Calculated properties

At the r2SCAN level, TlPaVO5 (space group C2/c) shows a net magnetic moment of 0.12 μB/atom.
At the r2SCAN level, La2Ga2Si (space group Cmcm) shows an elastic constant (C11) of 106 GPa, an elastic constant (C12) of 39.6 GPa, an elastic constant (C13) of 58.2 GPa, an elastic constant (C22) of 148 GPa, an elastic constant (C23) of 38.9 GPa and an elastic constant (C33) of 114 GPa.
At the r2SCAN+rVV10 level, AgGaSnTe4 (space group I-4) shows an elastic constant (C16) of -1.0 GPa.
According to r2SCAN, Y2NiSi (space group Amm2) has a states at the Fermi level per eV per atom of its element (Y 4d) of 0.69, a states at the Fermi level per eV per atom of its element (Ni 3d) of 0.51 and a states at the Fermi level per eV per atom of its element (Si 3p) of 0.54.
At the r2SCAN+rVV10 level, Na2CaThSe4 (space group P2/m) shows a mean electron effective mass of 0.81 m_e.
At the r2SCAN level, La3AgAu2 (space group P4/mmm) shows a permittivity at 633 nm (ε1) of -3.4 and a permittivity at 633 nm (ε2) of 17.
According to r2SCAN+rVV10, CsLiPr2S4 (space group Cmcm) has a hole mass (along c) of 0.91 m_e, a hole mass (along a) of 2.4 m_e and a hole mass (along b) of 5.1 m_e.
At the r2SCAN level, Mn2Cu4InSn (space group R-3m) shows a mean Bader charge (Mn) of 0.64 e, a mean Bader charge (Cu) of -0.36 e, a mean Bader charge (In) of 0.15 e and a mean Bader charge (Sn) of 0.00 e.